At the HSE06-D3(BJ)//r²SCAN+rVV10 level, the reaction Ga(Me2amd)* + Cl* + H(Me2amd)(g) → Ga(Me2amd)2* + HCl(g) (Me2amd = N,N'-dimethylacetamidinate) at a top Ga atom (originally bonded to 3 N and 2 Cl) on GaN(0001), with three Cl for every four top Ga atoms (1.05 nm² cell) (remark: not checked against measurements; a state may be metastable; the polar slab has an unscreened field) shows a reaction energy of ligand uptake of 3.14 eV. At the rev-vdW-DF2//r²SCAN+rVV10 level, the reaction Mn(PEt3)* + PEt3(g) → Mn(PEt3)2* at a top Mn atom (originally bonded to 5 Cl) on (10-14) MnCl2 surface (1.58 nm^2 surface supercell) (remark: not checked against measurements; a state may be metastable) shows a reaction energy of ligand uptake of -0.46 eV.